gaseous SO2Cl2, name: sulfuryl chloride by ωB97M-V//ωB97X-D3(BJ) (remark: not checked against measurements) -> ionisation energy (vertical) 12.34 eV, AIE 11.83 eV, vertical electron affinity 0.83 eV, first VDE of the corresponding monoanion 4.43 eV
LiNbO3 (LN) (space group R3c, rhombohedral), LiNbO3-type, uniaxial tension along [10-11], other stress components relaxed by r2SCAN -> interatomic distance of the most elongated Li-O neighbor pair at 8.8% strain in tension 2.449 Å
amorphous HfO2 surface bearing 6.7 OH groups per nm², reaction OH* + tBuCOOH → O2CtBu* + H2O (tBuCOOH = pivalic acid), in-plane cell area 1.19 nm², pressure of the gas 10 Pa by transition-state theory on ωB97M-V//r2SCAN+rVV10 (remark: not checked against measurements; an upper limit; one patch of a glass that a learned potential made; other bonds change too; with estimated vibrations) -> Ea for desorption of the gaseous product (Arrhenius, 250 °C) 1.01 eV, log10 of the rate coefficient for desorption of the gaseous product in s⁻¹ at 250 °C 6.3
(0001) surface of fluorinated α-Al2O3, 15.3 F atoms/nm², ligand transfer F* + BBr3 → Br* + BFBr2, which hands Br to a top Al atom (originally bonded to 3 O and 3 F), 1.37 nm² supercell by r2SCAN+rVV10 (remark: not checked against measurements; a surface atom is also pulled from its site) -> energy of the adsorbed products relative to the separated reactants, before desorption 1.71 eV